Calculations on a neutral palladium interstitial (Pd<sub>i</sub>) in rhombohedral Ba<sub>6</sub>PdAu<sub>2</sub>Ag [No. 146] (30 atoms per supercell) with DFT-r2SCAN yield a density of states N(E) averaged over approximately E<sub>F</sub> ± 0.4 eV of 0.643 states/eV per atom.
Calculations on a neutral missing iridium atom (v<sub>Ir</sub>) in tetragonal CaRuIrSi<sub>2</sub> [No. 119] (vs. pure elements, 25 atoms/cell) with DFT-HSE06 (remark: doubtful: it includes the strain energy of another functional's geometry) yield a ΔE<sub>f</sub> of 3.81 eV.
With PET-OMat-S (machine-learned potential), we obtain for Mn3Fe8Si5 [Pm-3m] a formation energy from the elements of -0.41 eV per atom.
Calculations on rhombohedral Zr<sub>2</sub>VSe<sub>6</sub> [No. 148] with r2SCAN+rVV10 yield a magnetic moment of 0.13 μB per atom.